Calculated properties

We ran HSE06 hybrid DFT on orthorhombic Pd₄PtMg (Cmmm) and found that its DOS within ~0.4 eV of EF is 0.660 states/eV per atom. When monoclinic InPt₂Ca₂ (C2/c) is calculated with BEEF-vdW, the DOS within ~0.4 eV of EF is 0.393 states/eV per atom. When substitutional Mg on the Zn site in tetragonal ZnRu₂Cr (P4/mmm) (25% Mg) is calculated with DFT (PBEsol), the DOS within ~0.4 eV of EF is 0.858 states/eV per atom. When a neutral Mg-on-Sc antisite defect in rhombohedral MnSc₃Mg₂S₈ (R3̄m) (28-atom cell) is calculated with DFT (PBEsol), the DOS within ~0.4 eV of EF is 0.138 states/eV per atom, the spin polarisation in the vicinity of the Fermi level is 65.04 %, the total magnetic moment per cell is 7 μB and the largest local spin magnetic moment μ_spin is 3.250 μB. We ran TM on substitutional Sb on the Se site (site 3 of 4) in orthorhombic ordered TiW₀.₅Mo₀.₅Se₄ (Imm2) (1 in 16) and found that its DOS within ~0.4 eV of EF is 0.341 states/eV per atom. When a neutral Fe monovacancy (site 4 of 4) in orthorhombic Ni₃Fe₅B₄ (Amm2) (36-atom cell) is calculated with r2SCAN meta-GGA, the DOS within ~0.4 eV of EF is 0.508 states/eV per atom, the spin polarisation in the vicinity of the Fermi level is -47.64 %, the total magnetic moment per cell is 36.34 μB and the largest local spin magnetic moment μ_spin is 2.833 μB. We ran SG4 on a neutral As vacancy (site 1 of 2) in Ga5NAs4 (Imm2) (30-atom cell) and found that its DOS within ~0.4 eV of EF is 0.174 states/eV per atom. When a neutral Cr monovacancy in orthorhombic Cr₂CaB₆ (Immm) (27-atom cell) is calculated with DFT (PBEsol), the DOS within ~0.4 eV of EF is 0.344 states/eV per atom. When a neutral Fe-on-Cr antisite in Fe2CrCSn (P4/mmm) (30-atom cell) is calculated with HISS, the DOS within ~0.4 eV of EF is 0.306 states/eV per atom, the spin polarisation in the vicinity of the Fermi level is -12.42 %, the total magnetic moment per cell is 48.34 μB and the largest local spin magnetic moment μ_spin is 3.012 μB. When substitutional Co on the In site in damiaoite (In₂Pt) (1 in 16) is calculated with DFT (PBEsol), the DOS within ~0.4 eV of EF is 0.479 states/eV per atom, the spin polarisation in the vicinity of the Fermi level is -20.92 %, the total magnetic moment per cell is 0.940 μB and the largest local spin magnetic moment μ_spin is 1.585 μB. We ran HSE06 hybrid DFT on substitutional Ti on the Zr site in tetragonal ZnMoZrHf (P4mm) (1 in 8) and found that its DOS within ~0.4 eV of EF is 0.704 states/eV per atom. We ran r2SCAN meta-GGA on substitutional Cr on the Mo site (site 1 of 4) in trigonal Mo₄TaCN₄ (P3m1) (6.25% Cr) and found that its DOS within ~0.4 eV of EF is 0.374 states/eV per atom, its spin polarisation in the vicinity of the Fermi level is 9.65 %, its total magnetic moment per cell is 2.418 μB and its largest local spin magnetic moment μ_spin is 2.772 μB. We ran r²SCAN+D3(BJ)-ATM on NiAs-type CuSn (P6₃/mmc) and found that its DOS within ~0.4 eV of EF is 0.319 states/eV per atom. When a neutral C interstitial in TaNbW6 (Cmmm) (32-atom cell) is calculated with HSE06 hybrid DFT, the DOS within ~0.4 eV of EF is 0.321 states/eV per atom. We ran r²SCAN-L on monoclinic CoRh₂Ir₈ (C2/m) and found that its DOS within ~0.4 eV of EF is 1.100 states/eV per atom, its spin polarisation in the vicinity of the Fermi level is 1.81 % and its largest local spin magnetic moment μ_spin is 1.443 μB. We ran r2SCAN meta-GGA on a neutral Sn-on-Rh antisite defect in tetragonal SnRhIrLaP (P4/nmm) (30-atom cell) and found that its DOS within ~0.4 eV of EF is 0.441 states/eV per atom.